Computed values

The reaction O-H* + SiMe3(NMe2) + H2O → O-SiMe3* + HNMe2 + H2O (first ligand exchange) on α-cristobalite SiO2(101) with 4.9 single Si-OH groups per nm² (1.63 nm² surface cell) was studied in r2SCAN+rVV10 (remark: this method missed its lab check on barriers; a lower path may exist), where its activation barrier relative to an intermediate equals 0.58 eV, its ΔE‡ measured from the infinitely separated reactants equals -1.18 eV, its activation energy of the reverse reaction starting from the adsorbed products equals 0.87 eV and its overall energy barrier including desorption (largest rise from any state to a later one) equals 1.05 eV.

The reaction CH2CH(CH3)2* → H* + CH2C(CH3)2(g) (β-hydride elimination; the group's β H atom goes to the Si atom that bore the alkyl) at the two atoms of one dimer (Si-CH2CH(CH3)2 and Si-H) on otherwise H-covered Si(001)-2×1 (2.36 nm² cell) was studied in HSE06-D3(BJ)//r2SCAN+rVV10 with a ωB97M-V cluster correction (remark: not checked against measurements), where its activation energy E_a equals 3.10 eV and its E_a,rev (from adsorbed products) equals 1.81 eV.

The reaction Ru(tmm)(CO)3 → Ru(tmm)(CO)2* + CO (Ru(tmm)(CO)3 = tricarbonyl(trimethylenemethane)ruthenium) on non-crystalline Al2O3 with an areal fluorine density of 7.2 atoms nm⁻² (1.11 nm² supercell) was studied in optB88-vdW//r2SCAN+rVV10 (remark: r2SCAN+rVV10 missed its lab check on barriers; one patch of a glass that a learned potential made; the slab has a lower form), where its energy barrier with respect to the adsorbed state equals 1.59 eV and its transition-state level, with the zero of energy at the separated reactants equals 0.38 eV.

Within r2SCAN+rVV10, the etch step *Al + *NH2 + HF(g) → *Al-F + NH3(g) (HF turning NH2 into NH3) on NH2/H-terminated AlN(10-10) (one NH2 per surface Al, one H per surface N) (0.93 nm² surface cell) (remark: not checked against measurements; a higher saddle may lie on the way; the saddle covers only a later part of the step) is found to have an activation energy relative to the start of the reaction path of 0.62 eV and a transition-state energy minus the sum of the isolated reactant energies of -0.51 eV.

Within rev-vdW-DF2//r2SCAN+rVV10, the reaction O-H* + MoF6 → O-MoF5* + HF on OH-covered Cu2O(100) (5.6 bridging OH per nm²), a model for native Cu oxide (1.43 nm² supercell) (remark: r2SCAN+rVV10 missed its lab check on barriers; a spin crossing wasn't calculated; a structure isn't fully relaxed; an electron probably moves on adsorption; the adsorbed molecule is an ion) is found to have an energy barrier with respect to the adsorbed state of 0.66 eV.

The etch step (*N)2(*NH)SiF + CHF3(g) → (*N)2SiF2···*NH(CHF2) (CHF3 adding across the Si-N back bond (to *NH)) on β-phase Si3N4 (0001) surface functionalized with fluorine at 6.0 atoms/nm² and NH at 6.0 groups/nm² (1.50 nm² surface cell) was studied in HSE06-D3(BJ)//r2SCAN+rVV10 with a ωB97M-V cluster correction (remark: r2SCAN+rVV10 missed its lab check on barriers), where its reaction barrier measured from the adsorbed initial state equals 4.00 eV, its transition-state energy minus the sum of the isolated reactant energies equals 3.76 eV, its back-reaction barrier equals 0.80 eV and its overall energy barrier (largest rise from any state to a later one) equals 4.00 eV.

Within r2SCAN+rVV10, the reaction C5H9O2* + H* → tBuCOOH at a full inhibitor layer of pivalic acid (bound by tBuCOOH + OH* → C5H9O2* + H2O; 3.3 per nm²) on amorphous HfO2 surface bearing 6.7 OH groups per nm² (1.19 nm² supercell) (remark: this method missed its lab check on layers' densities and losses; from a constrained structure, not a true saddle; one patch of a glass that a learned potential made) is found to have a barrier height of 0.87 eV.

Within r2SCAN+rVV10, the reaction Ge2H6(g) + H* → GeH3* + GeH4(g) (exchange with a surface group; the molecule's Ge atom gives one of its own H atoms to the leaving group, and takes the surface's) at a surface Si atom on H-terminated Si0.75Ge0.25(001)-(2×1) at the in-plane lattice parameter of Si (−1.0% strain) (2.36 nm² surface cell) (remark: not checked against measurements; one random arrangement of the alloy; the saddle covers only part of the step) is found to have an activation energy with respect to the adsorbed reactant of 1.63 eV, a ΔE‡ measured from the infinitely separated reactants of 1.27 eV, an activation energy of the reverse reaction starting from the adsorbed products of 1.58 eV and an overall energy barrier including desorption (largest rise from any state to a later one) of 1.63 eV.

Within RPBE//r2SCAN+rVV10, the reaction SiH3CH3(g) → SiH2CH3* + H* (dissociative adsorption; SiH2CH3 goes to the C atom and H to the Si atom) at the two atoms of one dimer (bare Si and bare C) on bare silicon (001) wafer surface, 2×1 reconstructed (2.36 nm² surface cell) (remark: r2SCAN+rVV10 missed its lab check on barriers) is found to have an activation energy with respect to the adsorbed reactant of 0.19 eV, a ΔE‡ measured from the infinitely separated reactants of 0.24 eV, a reverse barrier height E_b,rev of 1.74 eV and an overall energy barrier (largest rise from any state to a later one) of 0.24 eV.

The reaction SnH4(g) + H* → SnH3* + H2(g) (exchange with a surface group; the two bonds swap partners) at a surface Ge atom next to Si on H-covered Si(001)-2×1 (2.36 nm² surface cell) was studied in ωB97M-V//r2SCAN+rVV10 with a CCSD(T) cluster correction (remark: not checked against measurements), where its activation energy with respect to the adsorbed reactant equals 2.19 eV, its ΔE‡ measured from the infinitely separated reactants equals 1.88 eV, its activation energy of the reverse reaction starting from the adsorbed products equals 2.64 eV and its overall energy barrier including desorption (largest rise from any state to a later one) equals 2.19 eV.

The reaction C2H5* + H* → C2H6(g) (recombinative desorption) at two bonded surface atoms (Ga-C2H5 and N-H) on otherwise clean GaN(10-10) surface (1.32 nm² surface cell) was studied in ωB97M-V//r2SCAN+rVV10 (remark: r2SCAN+rVV10 missed its lab check on barriers), where its forward activation energy equals 2.61 eV and its activation energy of the reverse reaction starting from the adsorbed products equals 1.20 eV.

The reaction Mo(PhEt)2 → Mo(PhEt)* + PhEt* (Mo(PhEt)2 = bis(ethylbenzene)molybdenum) at a full inhibitor layer of pyridine (bound by pyridine → C5H4N* + ½ H2; 4.5 per nm²) on clean TiN(100) (1.78 nm² supercell) was studied in optB88-vdW//r2SCAN+rVV10 (remark: not checked against measurements; from a constrained structure, not a true saddle; its electronic state is in doubt), where its energy barrier with respect to the adsorbed state equals 8.63 eV.

Within rev-vdW-DF2//r2SCAN+rVV10, the reaction MoOF4 → MoF4* + O* at a full inhibitor layer of acetylacetone (enol) (bound by Hacac → C5H7O2* + ½ H2; 3.3 per nm²) on bare Mo(110) (1.54 nm² cell) (remark: not checked against measurements; from a constrained structure, not a true saddle; the adsorbed precursor is ionized, so this holds only at about one per cell) is found to have an energy barrier with respect to the adsorbed state of 1.55 eV.

The reaction C2H5O* → C2H5* + O* at a full inhibitor layer of ethanol (bound by EtOH → C2H5O* + ½ H2; 4.7 per nm²) on clean (111) surface of copper (1.48 nm² supercell) was studied in RPBE//r2SCAN+rVV10 (remark: r2SCAN+rVV10 missed its lab check on layers' densities and losses), where its barrier height equals 1.69 eV.

The reaction SiH4(g) → SiH3* + H* (dissociative adsorption) at the two atoms of one dimer (bare Si and bare Si) on clean Si0.25Ge0.75(001)-2×1, strained to the lattice of Si (−3.0%) (2.36 nm² cell) was studied in rev-vdW-DF2//r2SCAN+rVV10 (remark: r2SCAN+rVV10 missed its lab check on barriers; one random arrangement of the alloy), where its activation energy with respect to the adsorbed reactant equals 0.38 eV, its ΔE‡ measured from the infinitely separated reactants equals 0.09 eV, its reverse barrier height E_b,rev equals 1.98 eV and its overall energy barrier (largest rise from any state to a later one) equals 0.38 eV.